1. Pt3Ga4 in C2/m, monoclinic: r²SCAN enthalpy of formation -0.58 eV per atom
2. Sr2CrTaO6 in Fm-3m: r2SCAN+U Vzz(O) 2.95 ×10²¹ V/m², O quadrupolar asymmetry parameter ηQ 0.03, absolute value of the nuclear quadrupole coupling constant of oxygen 1.82 MHz, highest zero-field quadrupole resonance frequency of the O nuclei 0.547 MHz
3. C20H24N6NiO4 in P-1: r2SCAN+rVV10 ratio of bulk to shear moduli (K/G) 2.94, longitudinal wave velocity 3.57 km/s, shear-wave speed cs 1.73 km/s, average sound velocity 1.94 km/s, Debye temperature TD 279 K, minimum lattice thermal conductivity κ_min 0.91 W/m·K
4. CsGaH4 in Pnma, orthorhombic: r²SCAN Cs 5p orbital occupancy per atom 6.0, mean energy of the filled cesium 5p states measured from the valence band edge -6.29 eV, Ga 4s orbital occupancy per atom 0.9, mean energy of the filled gallium 4s states measured from the valence band edge -4.91 eV, Ga 4p orbital occupancy per atom 2.1, mean energy of the filled gallium 4p states measured from the valence band edge -0.48 eV
5. ScV2O6 in Cm, monoclinic: HSE06 maximum absolute site-projected moment within V spheres 0.72 μ_B
6. Y2AgZnAs2O2 in P-4m2, tetragonal: r²SCAN Vzz(Y) 7.76 ×10²¹ V/m², Y quadrupolar asymmetry parameter ηQ 0.03, Vzz(Ag) -1.33 ×10²¹ V/m², Ag quadrupolar asymmetry parameter ηQ 0.00, Vzz(Zn) -0.37 ×10²¹ V/m², Zn quadrupolar asymmetry parameter ηQ 0.00
7. BaAs2P in C2/m: r2SCAN+rVV10 electron mass parallel to the b-axis 0.25 m_e, electron m* at 11° relative to the c axis 0.49 m_e, electron mass in a direction 11° away from the perpendicular to the b–c plane 1.5 m_e
8. LaMg2GaGe in I4mm, tetragonal: r²SCAN intraband plasma frequency 3.72 eV, root-mean-square Fermi velocity 5.70 ×10⁵ m/s, ρλ 22.1 ×10⁻¹⁶ Ω m², lowest plasma frequency ωp 3.28 eV, ħω_p (max) 4.48 eV, ρ × λ (best axis) 15.2 ×10⁻¹⁶ Ω m²
9. La3Ga4Si6 in P-3m1, trigonal: r²SCAN intraband plasma frequency 3.67 eV, root-mean-square Fermi velocity 4.89 ×10⁵ m/s, ρλ 20.9 ×10⁻¹⁶ Ω m², lowest plasma frequency ωp 1.47 eV, ħω_p (max) 4.38 eV, ρ × λ (best axis) 15.2 ×10⁻¹⁶ Ω m²
10. CsBeCl3 in C2/m: r2SCAN+rVV10 enthalpy of formation -2.05 eV per atom
11. C12H12N2O2S in P-1, triclinic: r2SCAN+rVV10 Vzz(S) 18.0 ×10²¹ V/m², S quadrupolar asymmetry parameter ηQ 0.81, absolute value of the nuclear quadrupole coupling constant of sulfur 30.2 MHz, highest zero-field quadrupole resonance frequency of the S nuclei 16.7 MHz
12. DyWC2 in Pnma, orthorhombic: r²SCAN Dy 5d orbital occupancy per atom 2.1, W 5d orbital occupancy per atom 4.5, C 2p orbital occupancy per atom 3.2, EF-referenced center of mass of the occupied C 2p partial DOS -3.64 eV
13. La2WC2 in P42/mnm: r²SCAN elastic stiffness C11 239 GPa, elastic stiffness C12 67.8 GPa, elastic stiffness C13 79.9 GPa, elastic stiffness C33 173 GPa, elastic stiffness C44 53.1 GPa, elastic stiffness C66 75.9 GPa
14. Li4AsF in Cmc2_1, orthorhombic: r²SCAN calculated bandgap 2.36 eV
15. SrZr(PO4)2 in P-1, triclinic: r²SCAN hole effective mass at 16° from the a axis 3.6 m_e, mh at 19° to the (001) plane normal 4.4 m_e, hole mass 20° off the (010) normal 19 m_e
16. HfPt5Au2 in I4/mmm: r²SCAN intraband plasma frequency 2.81 eV, root-mean-square Fermi velocity 2.93 ×10⁵ m/s, ρλ 21.3 ×10⁻¹⁶ Ω m², lowest plasma frequency ωp 2.62 eV, ħω_p (max) 2.89 eV, ρ × λ (best axis) 18.8 ×10⁻¹⁶ Ω m²